First-principles data

PET-OMAD-S (machine-learned potential) run on TiHfY₂O₇ (space group Cm), +1% (100) biaxial strain finished: strain energy E_s = 1.109 meV atom⁻¹, average in-plane stress (tensile positive) = 1.203 GPa
DFT-PBEsol run on GaScP₂O₈ (space group P4̄), +2% (001) biaxial strain finished: V/N = 17.7 Å^3/atom
vdW-DF run on ordered In₀.₅Ga₀.₅P₀.₅As₀.₅ (space group R3m) finished: formation enthalpy = -0.27 eV/atom
TPSS run on GdOBr (space group P4/nmm), -3% biaxial strain in the (001) plane, other dimensions held finished: maximum local spin moment = 6.693 μ_B